Calculated properties

Formula; Case; Method; Remark; NQCC C_Q for ¹⁷O [MHz]
a-InGaZnO4 at a low density of 5.53 g/cm³; "O atom (bonded to 1 In, 2 Ga and 1 Zn; 2.62 Å from the defect) at interstitial H (charge -1; as H on metal; nearest metals Zn at 1.8 Å, In at 1.9 Å, Ga at 2.6 Å, Zn at 2.7 Å and Ga at 3.4 Å)"; LAK on r2SCAN geometries; "such values missed their lab check; a learned potential made the glass; usually not the lowest form at this charge; the sign means little, as η is near 1"; 2.70